Formula; Space group; Case; Method; Remark; Result
Zr-Co-Pd compound ZrCo4Pd; F-43m, cubic; -; r2SCAN; -; "density of states within about 0.4 eV of the Fermi level 1.023 states/eV per atom; spin polarisation near the Fermi level -63.06 %; largest spin moment on one atom 1.819 μB"
LaSnSe (lanthanum tin selenide); P4/nmm, tetragonal; neutral vacant La site (Va_La), supercell of 24 atoms; HSE06; -; density of states within about 0.4 eV of the Fermi level 0.395 states/eV per atom
CoVS3; P21/m; neutral V-on-Co antisite, 30-atom cell; LDA; -; "density of states within about 0.4 eV of the Fermi level 0.676 states/eV per atom; spin polarisation near the Fermi level 7.30 %; net spin moment of the cell 1.87 μB; largest spin moment on one atom 1.212 μB"
MgHf12Al3; P4/mmm; neutral H interstitial, 32-atom cell; r2SCAN; -; density of states within about 0.4 eV of the Fermi level 0.729 states/eV per atom
Pd-Fe-Cu-Ni compound PdFe2Cu2Ni2; P-1, triclinic; -; r²SCAN+rVV10; -; "density of states within about 0.4 eV of the Fermi level 0.642 states/eV per atom; spin polarisation near the Fermi level -56.16 %; largest spin moment on one atom 3.163 μB"
Ca2Cu3InSn4; P-4m2; -; PBEsol; -; density of states within about 0.4 eV of the Fermi level 0.261 states/eV per atom
Sc6MnZnN2; R32; -; PBEsol+SOC; -; "density of states within about 0.4 eV of the Fermi level 0.885 states/eV per atom; largest spin moment on one atom 3.287 μB; largest orbital moment on one atom, in size 0.022 μB; energy of mixing from Sc3ZnN and Sc3MnN in the R-3c structure 13.15 meV/atom"
LaYPd5Ga2; P4/mmm; neutral Pd interstitial, 36-atom cell; PBEsol; -; density of states within about 0.4 eV of the Fermi level 0.471 states/eV per atom
Sr-Zn compound SrZn; Pnma, orthorhombic; -; r2SCAN; -; density of states within about 0.4 eV of the Fermi level 0.817 states/eV per atom
Y2FeIr4P3 (yttrium iron iridium phosphide); C222, orthorhombic; Au atom occupying an Ir lattice site (Au_Ir) (site 2 of 3), on 1 of 12 sublattice sites; PBEsol; -; "density of states within about 0.4 eV of the Fermi level 0.443 states/eV per atom; spin polarisation near the Fermi level 6.02 %; net spin moment of the cell 7.183 μB; largest spin moment on one atom 2.298 μB"
Pt-Pd-Al compound Pt4Pd3Al; I4/mmm, tetragonal; neutral vacant Pd site (Va_Pd) (next to 4 Al and 8 Pt), supercell of 32 atoms; PBEsol; -; density of states within about 0.4 eV of the Fermi level 1.000 states/eV per atom
Sc2Pt8As; P4/mmm; neutral Pt vacancy (site 2 of 3), 33-atom cell; HSE06; -; density of states within about 0.4 eV of the Fermi level 0.282 states/eV per atom
G-phase MnAl12; -; Cr atom occupying an Al lattice site (Cr_Al), on 1 of 24 sublattice sites; SCAN; doubtful: the run may have ended in a false, metastable or unconverged electronic or spin state; "density of states within about 0.4 eV of the Fermi level 0.371 states/eV per atom; spin polarisation near the Fermi level -12.82 %; net spin moment of the cell 6.074 μB"
Sr2PdCuAs2 (strontium palladium copper arsenide); P-6m2, hexagonal; Ba atom occupying a Sr lattice site (Ba_Sr), on 1 of 8 sublattice sites; r²SCAN+rVV10; doubtful; density of states within about 0.4 eV of the Fermi level 0.265 states/eV per atom
A15 Mo3Si; Pm-3n; Sb substituting for Si, 1 in 8; r²SCAN+D3(BJ)-ATM; -; density of states within about 0.4 eV of the Fermi level 0.471 states/eV per atom
rhombohedral Ni3C; -; Pd atom occupying a Ni lattice site (Pd_Ni), on 1 of 24 sublattice sites; PBEsol; -; density of states within about 0.4 eV of the Fermi level 0.613 states/eV per atom